r2SCAN run on CaZrGe2O7 (C2/c, no. 15) finished: shear modulus G = 54 GPa, elastic modulus (E) = 141 GPa
r2SCAN+D4 run on β-GaS finished: shear modulus G = 22 GPa, elastic modulus (E) = 54 GPa